Calculated properties

Crystal & System & Theory & Remark & log₁₀(k$_{1}$/s⁻¹), forward step, per site with θ = 1 for each adsorbed reactant, T = 200 °C & log₁₀(k$_{1}$/s⁻¹), forward step, per site with θ = 1 for each adsorbed reactant, T = 300 °C & log₁₀(k$_{1}$/s⁻¹), forward step, per site with θ = 1 for each adsorbed reactant, T = 400 °C \\
\hline
reaction Ir(EtCp)(chd)* + O* → Ir(chd)* + cyclo[C(CH2CH3)(O)CHCHCHCH]* on Ir(211) precovered with 7.7 O per nm² & 1.82 nm² cell, chd: 1,3-cyclohexadiene & harmonic transition-state theory on optB88-vdW//rev-vdW-DF2 & the same calculation in rev-vdW-DF2 missed its lab check on clean surfaces' barriers; an adsorbate's ring lies on the surface, and has nearly left its metal; the path may rise further; only an estimate, as no saddle converged; may be too fast, as any rise to the separated fragments isn't counted & -9.0 & -4.7 & -1.8 \\